Compound, Space group, System, Theory, Mean distance from N to 4 Al neighbours (for the defect's N) [Å], Net spin moment [μB]
alpha-Al2O3, R-3c, "pair made of the O vacancy and N incorporated on the O sublattice, q = 0, point group C1", DFT (r2SCAN), 1.863, 1